Computed values

TiTaRu2 [Fm-3m] by DFT-PBE (remark: doubtful) -> DOS within ~0.2 eV of E$_F$ 0.824 states/eV per atom
NiIn$_4$ [Ccce], (110) surface plane, 10.9 Å film by DFT-PBEsol -> DOS within ~0.2 eV of E$_F$ 0.543 states/eV per atom
Ag$_3$Ge [P$\bar{6}$m2], (11$\bar{2}$0) surface plane, 4.3 Å film by DFT (LDA) (remark: doubtful) -> DOS within ~0.2 eV of E$_F$ 0.318 states/eV per atom
TiNbO$_4$ [Cmmm], (100) surface plane, 13.2 Å film by DFT-PBEsol -> DOS within ~0.2 eV of E$_F$ 0.471 states/eV per atom
AgCu [P4/nmm] by rev-vdW-DF2 -> DOS within ~0.2 eV of E$_F$ 0.281 states/eV per atom, average v$_F$ 10.89 10⁵ m/s
hcp Hf [P6$_3$/mmc] by DFT-PBE -> DOS within ~0.2 eV of E$_F$ 0.793 states/eV per atom, average v$_F$ 3.994 10⁵ m/s
Ta$_2$AsP [P$\bar{6}$m2], (11$\bar{2}$0) surface plane, 10.0 Å film by DFT-PBEsol -> DOS within ~0.2 eV of E$_F$ 0.555 states/eV per atom
Ag [Fm-3m], (111) surface, 21.5 Å film by DFT-PBE -> DOS within ~0.2 eV of E$_F$ 0.291 states/eV per atom
NaIn [Pm$\bar{3}$m], (110) surface plane, 16.1 Å film by DFT (LDA) -> DOS within ~0.2 eV of E$_F$ 0.536 states/eV per atom
SrHg [Pm-3m], (110) surface, 14.2 Å film by DFT-PBEsol (remark: doubtful) -> DOS within ~0.2 eV of E$_F$ 0.714 states/eV per atom
Nb, (111) surface plane, 6.6 Å film by optB88-vdW -> DOS within ~0.2 eV of E$_F$ 1.001 states/eV per atom
Bh-ordered CoPt, (11$\bar{2}$0) surface plane, 9.4 Å film by DFT (LDA) -> DOS within ~0.2 eV of E$_F$ 1.386 states/eV per atom, near-E$_F$ spin polarization -66.30 %, max. atomic spin moment m$_s$ 1.910 Bohr magnetons
Zr2PdZn [P4/mmm], (110) surface, 7.1 Å film by DFT-PBE -> DOS within ~0.2 eV of E$_F$ 1.262 states/eV per atom
AuInO$_2$ [R$\bar{3}$m], (10$\bar{1}$0) surface plane, 3.8 Å film by DFT-r2SCAN -> DOS within ~0.2 eV of E$_F$ 0.849 states/eV per atom
Ag$_4$Al [R$\bar{3}$m], (10$\bar{1}$1) surface plane, 10.0 Å film by DFT-r2SCAN -> DOS within ~0.2 eV of E$_F$ 0.285 states/eV per atom
Fe$_2$CoAg [Pmmm], (110) surface plane, 8.6 Å film by DFT-PBE -> DOS within ~0.2 eV of E$_F$ 1.031 states/eV per atom, near-E$_F$ spin polarization -70.53 %, max. atomic spin moment m$_s$ 2.770 Bohr magnetons